{"formula": "gaseous ReO2F2", "case": "name: difluorodioxorhenium", "xc": "G0W0@ωB97X-D3(BJ)//ωB97X-D3(BJ)", "remark": "not checked against measurements", "binding energy of occupied level 13 (counted from the highest, with levels of like energy grouped) [eV]": 17.7, "binding energy of occupied level 14 (counted from the highest, with levels of like energy grouped) [eV]": 17.7, "binding energy of occupied level 15 (counted from the highest, with levels of like energy grouped) [eV]": 30.3, "binding energy of occupied level 16 (counted from the highest, with levels of like energy grouped) [eV]": 30.8, "binding energy of occupied level 17 (counted from the highest, with levels of like energy grouped) [eV]": 37.1}